Simulation summary

We ran DFT (r2SCAN) on CdTe and found that its incompressibility is 41 GPa. Measurements on CdTe (F-43m) find a bulk modulus of 42 GPa (zincblende).
When Au2Ge7La4Ni6Si (space group I-42m, #121) is calculated with DFT (r2SCAN), the calculated energy gap is 0.00 eV.
When CoGe2 (space group Cmce) is calculated with DFT (r2SCAN), the electronic density of states near the Fermi level (within about 0.4 eV) is 0.390 states/eV per atom, the GH is 77.08 GPa, the E_Hill is 196.4 GPa, the VRH Poisson's ratio is 0.274, the longitudinal sound velocity vl (polycrystalline) is 5.564 km s⁻¹ and the shear sound speed (polycrystalline) is 3.103 km s⁻¹.
We ran DFT-PBEsol on Mn7Ni (space group Pmmm, #47) (remark: doubtful) and found that its density is 8.728 g/cm^3, its mean distance to the closest neighbouring atom is 2.449 Å, its lattice constant a is 2.472 Å, its lattice parameter b is 4.941 Å, its lattice constant c is 6.906 Å and its average distance from the Mn site to its 8 nearest neighbors is 2.454 Å.